Computed values

Task: estimate the vdW-DF-cx result for the (100) surface of Ag2In3 (P4/mbm) (7.5 Å film).
Answer: E_vac − E_F 4.08 eV

Task: estimate the vdW-DF3-opt2 result for the (11-20) surface of ordered In1.5Al0.5O3 (P-6m2) (6.8 Å film).
Answer: VBM depth below vacuum 6.24 eV

Task: estimate the HSE06 result for the (001) surface of Ir6Hf5Mg (Immm) (19.6 Å film).
Answer: density of states N(E) averaged over approximately E_F ± 0.2 eV 0.443 states/eV per atom

Task: estimate the r2SCAN+D3(BJ)-ATM result for a neutral Sc-on-Ag antisite (ScAg) in AgPdPt2Sc4 (R-3m) (32-atom cell, from the pure elements).
Answer: E_form 1.23 eV